{"formula": "one Mo atom on free-standing monolayer 1H-MoS2 with two S vacancies, one in each face and as close as they can be, at 6% biaxial tension", "xc": "RPBE on r²SCAN+rVV10 geometries", "remark": "the same calculation in r2SCAN+rVV10 missed its lab check", "binding energy at the most stable site, relative to the free atom (positive = bound) [eV]": 4.51, "energy at the top of the pass-through barrier, relative to the atom far from the sheet [eV]": -3.33, "most favourable site energy, adatom on the perfect sheet taken as zero [eV]": -3.14, "energy at the through-sheet saddle point with respect to an adatom on the defect-free sheet [eV]": -1.96}